## wz-ZnO with a cation-site Cd concentration of 8.33%, (0001)-oriented film at -3% biaxial strain, single Zn44Cd4O48 special quasirandom structure
DFT (LDA) results
remark: not checked against measurements; the gap is narrow, which makes responses unsure
piezoelectrically stiffened longitudinal sound velocity along the c axis: 6.96 km s⁻¹

## wurtzite GaN with Be on 25% of the cation sites and Ge on 25% of the cation sites, stress-free, one quasi-random Ga24Be12Ge12N48 cell
DFT (LDA) results
remark: not checked against measurements
piezoelectrically stiffened longitudinal sound velocity along the c axis: 8.58 km s⁻¹

## wz-ZnO with a cation-site Mn concentration of 33.3%, fully relaxed, single Zn32Mn16O48 SQS
hybrid DFT (HSE06) results
remark: not checked against measurements; an electronic state is unsure
piezoelectrically stiffened longitudinal sound velocity along the c axis: 6.32 km s⁻¹